Task: estimate the DFT (PBE) result for AgAuCo$_{2}$In$_{8}$ (#89) (remark: doubtful).
Answer: density of states N(E) averaged over approximately E$_{F}$ ± 0.4 eV 0.666 states/eV per atom

Q: What does r2SCAN+rVV10 give for W$_{5}$Mo$_{2}$N$_{7}$ (#187) (+3% shear strain between [0001] and [11-20])?
A: The density of states N(E) averaged over approximately E$_{F}$ ± 0.4 eV is 0.507 states/eV per atom.

Q: What does TPSS give for In3Ag5O4 (Cmmm)?
A: The density of states N(E) averaged over approximately E$_{F}$ ± 0.4 eV is 0.171 states/eV per atom.

Task: estimate the r2SCAN meta-GGA result for AuAg (#166).
Answer: density of states N(E) averaged over approximately E$_{F}$ ± 0.4 eV 0.298 states/eV per atom

Q: What does r2SCAN meta-GGA give for Ti8CN3 (P2/m) (at 6 GPa)?
A: The density of states N(E) averaged over approximately E$_{F}$ ± 0.4 eV is 0.479 states/eV per atom.

Q: What does r2SCAN+D4 give for AlB$_{2}$P$_{3}$ (#187)?
A: The density of states N(E) averaged over approximately E$_{F}$ ± 0.4 eV is 0.227 states/eV per atom.

Q: What does DFT (PBEsol) give for Pa$_{3}$Sb$_{4}$ (#220) (+1% uniaxial strain along [110], other dimensions held)?
A: The density of states N(E) averaged over approximately E$_{F}$ ± 0.4 eV is 2.205 states/eV per atom, the strain energy is 1.418 meV atom⁻¹ and the uniaxial normal stress (compression negative) is 1.557 GPa.

Task: estimate the DFT (PBE) result for D8m pentatungsten trisilicide (+2% uniaxial strain along [001]).
Answer: density of states N(E) averaged over approximately E$_{F}$ ± 0.4 eV 0.576 states/eV per atom

Task: estimate the rSCAN result for Sr3Hf3Al16 (C2/m) (-3% biaxial strain in the (001) plane).
Answer: density of states N(E) averaged over approximately E$_{F}$ ± 0.4 eV 0.333 states/eV per atom

Task: estimate the DFT (PBE) result for TiV2NbO8 (Cmm2) (-3% uniaxial strain along [001], other dimensions held).
Answer: density of states N(E) averaged over approximately E$_{F}$ ± 0.4 eV 0.363 states/eV per atom, spin polarization ratio near the Fermi energy 82.81 % and largest local magnetic moment (spin contribution) 1.303 μB

Task: estimate the DFT (PBE) result for Hf$_{3}$ZrN$_{2}$ (#9).
Answer: density of states N(E) averaged over approximately E$_{F}$ ± 0.4 eV 0.458 states/eV per atom

Task: estimate the DFT (PBEsol) result for MoZr5N6 (P-6m2) (on the lattice of HfZr5N6).
Answer: density of states N(E) averaged over approximately E$_{F}$ ± 0.4 eV 0.422 states/eV per atom